DFT results

a 6-atom Rh cluster on TiN(111), with a full layer of NH in the places of the next N, unreacted with the surface by r2SCAN+rVV10 (remark: this method missed its lab check; a lower flat form between the capping groups may have been missed; rests on an intact structure that is metastable against reacting with the surface; an idealized termination) => energy of the heaped or upright form less the flat-lying form -2.54 eV